| Crystal | Space group | System | Functional | Result | experiment |
|---|---|---|---|---|---|
| Hf2Ba3O7 | I4/mmm, no. 139 | -1.5% biaxial strain in the (100) plane | r2SCAN meta-GGA | lattice constant c 21.49 Å; density 7.871 g/cm³; mean distance to the nearest neighbour 2.228 Å; shortest distance from Ba to its first shell of neighbours 2.586 Å; longest distance from Ba to its first shell of neighbours 2.945 Å; strain normal to the (100) plane 0.816 % | - |
| chalcopyrite MgSiP2 | - | +3% uniaxial strain along [100] | r2SCAN meta-GGA | lattice constant c 9.961 Å; density 2.269 g/cm³; mean distance to the nearest neighbour 2.328 Å; shortest distance from Si to its first shell of neighbours 2.249 Å; longest distance from Si to its first shell of neighbours 2.258 Å; mean transverse strain -1.120 % | unstrained MgSiP2 (chalcopyrite, I-42d): a = 5.72, c = 10.12 Å (298 K), density 2.29 g/cm³ (from lattice constants) |